I [I4/mmm, No. 139] by rVV10 (remark: doubtful) -> average electron speed at the Fermi level 12.17 10⁵ m/s
W4Mo3 [R-3m, No. 166] by SevenNet-0 (machine-learned potential) -> average volume per atom 16 Å^3/atom